DFT results

We ran DFT (PBEsol) on In3GaTe4 (space group I422) (-3% biaxial strain in the (110) plane) and found that its energy difference ΔE with respect to the unstrained lattice is 13.13 meV per atom and its average in-plane stress (tensile positive) is -2.536 GPa.